{"compound": "BaSWO6", "space_group": "P3", "method": "r2SCAN meta-GGA", "CBM effective mass [mₑ]": 1.13}
{"compound": "Na2TlPSe4", "space_group": "I-42m", "method": "HSE06 hybrid DFT", "CBM effective mass [mₑ]": 1.84}
{"compound": "Be₃SO₂", "space_group": "Cmc2₁, no. 36", "method": "DFT (PBEsol)", "CBM effective mass [mₑ]": 0.73}
{"compound": "InNaH₄", "space_group": "Cmcm, no. 63", "method": "r2SCAN meta-GGA", "CBM effective mass [mₑ]": 0.62}
{"compound": "NaAsS₂", "space_group": "C2/c, no. 15", "method": "N12", "CBM effective mass [mₑ]": 0.43}
{"compound": "Ba4Ge2SeS7", "space_group": "P1", "method": "DFT (PBEsol)", "remark": "doubtful", "CBM effective mass [mₑ]": 0.50}
{"compound": "Nb₂Mg₃O₈", "space_group": "R3̄m, no. 166", "method": "r2SCAN meta-GGA", "remark": "doubtful", "CBM effective mass [mₑ]": 2.40}
{"compound": "TiSi₄C₅", "space_group": "I4̄, no. 82", "method": "DFT (PBEsol)", "CBM effective mass [mₑ]": 0.93}